Computed values

When the reaction B-N + HBr → B-Br + H-N of one molecule with one B-N bond in amorphous sp²-bonded BN (at one 1.48 Å bond picked for a low product, with the attacked B bonded to 3 N, and the leaving N to 3 B at angles of 102° and 143° to the bond, in the product) is calculated with r2SCAN+rVV10 (remark: the glass is a bond-switching model; other bonds change too; the molecule splits at another bond first), the q_Bader(attacked B) is 2.12 e, the q_Bader(leaving N) is -1.93 e, the Bader charge on the Br atom of the molecule is -0.61 e and the atoms-in-molecules (AIM) net charge of the transferred hydrogen is 0.41 e.